Calculated properties

Q: What does rev-vdW-DF2//r2SCAN+rVV10 give for the reaction [C3H7O]* + Ru(tmm)(CO)3 → [C3H7O]Ru(tmm)(CO)2* + CO (Ru(tmm)(CO)3 = tricarbonyl(trimethylenemethane)ruthenium) at a full inhibitor layer of isopropanol (bound by iPrOH → C3H7O* + ½ H2; 5.0 per nm²) on clean TiN(100) surface (1.78 nm² cell) (remark: not checked against measurements; from a constrained structure, not a true saddle; its electronic state is in doubt)?
A: The ΔE‡ (from the adsorbed state) is 6.22 eV.

Q: What does transition-state theory on HSE06-D3(BJ)//r2SCAN+rVV10 give for tetrakis(dimethylamido)hafnium adsorbed on a full inhibitor layer of 1-hexyne (bound by BuCCH + OH* → C6H9* + H2O; 5.0 per nm²) on amorphous HfO2 with 6.7 OH per nm² (1.19 nm² cell, gas at 10 Pa) (remark: not checked against measurements; one patch of a glass that a learned potential made; with estimated vibrations)?
A: The log10(equilibrium coverage) of the molecularly adsorbed species at 250 °C, as a fraction of sites and with reactions neglected is -8.6.